Simulation summary

When Tl2MnPuCl8 [P2/m] is calculated with HSE, the theoretical band-gap energy is 1.20 eV.